We ran DFT (r2SCAN) on ε-dititanium nitride (100) (14.9-Å-thick slab) and found that its workfunction is 3.46 eV.
When monoclinic Pt2Ni2Pd [No. 8] is calculated with DFT-PBEsol, the calculated density is 15.42 g/cm3, the mean distance to the closest neighbouring atom is 2.602 Å, the lattice parameter a is 8.289 Å, the unit cell dimension b is 3.771 Å, the length of lattice vector c is 5.846 Å and the β (conventional cell) is 133.6 deg.
When a neutral N vacancy (next to 2 Al and 4 Sc) in Sc3AlN4 [C2/m] (48-atom cell, from the pure elements) is calculated with PET-OMAD-S (machine-learned potential), the energy of formation is 3.52 eV.
We ran DFT-PBEsol on a sheet of Sn2Pt2Se3S5 (remark: doubtful) and found that its electron affinity is 4.87 eV.
When orthorhombic AgAl3 [No. 65] is calculated with revPBE+D3(BJ), the DOS within ~0.4 eV of E_F is 0.359 states/eV per atom.
When rhombohedral aluminum carbide is calculated with DFT-PBE, the lattice parameter a is 3.354 Å and the length of lattice vector c is 25.12 Å. Measurements on Al4C3 (R-3m) find a = 3.338, c = 25.117 Å (D7_1).
When a neutral vacant Al site (Va_Al) in orthorhombic ordered In0.5Al0.5As0.5Sb0.5 [No. 17] (32 atoms per supercell) is calculated with DFT (LDA), the calculated E_LUMO − E_HOMO is 0.000 eV.
We ran DFT-PBE on In substituting for Si in B20 NiSi [P213] (6.25% In) and found that its DOS within ~0.4 eV of E_F is 0.376 states/eV per atom.
We ran DFT-PBEsol on monoclinic ordered Sn0.5Si0.5O2 [No. 14] and found that its average electron effective mass is 0.29 m₀.
We ran DFT-PBE on orthorhombic perovskite strontium hafnate (001) [No. 62] (11.5-Å-thick slab) and found that its electron affinity is 1.98 eV.
When In3Ga3Sb2As4 [Cm] is calculated with DFT-PBEsol, the avg. distance from Sb to its 4 NNs is 2.716 Å and the avg. distance from As to its 4 NNs is 2.562 Å.
We ran RPBE on monoclinic Mo2ZrTi2N5 [No. 12] and found that its DOS within ~0.4 eV of E_F is 0.439 states/eV per atom.
When orthorhombic VGeSn (010) [No. 43] (11.2-Å-thick slab) is calculated with DFT-PBEsol, the workfunction is 4.34 eV.
We ran DFT (LDA) on a 2D sheet of ordered Mg0.5Cd0.5I0.5Cl1.5 and found that its electron affinity is 3.70 eV.
When WC-type niobium nitride (11-20) (10.3-Å-thick slab) is calculated with SevenNet-l3i5 (machine-learned potential), the surface energy σ is 2.75 J/m².
We ran DFT (r2SCAN) on a 2D sheet of Hf2ZrS6 and found that its electron affinity is 5.17 eV.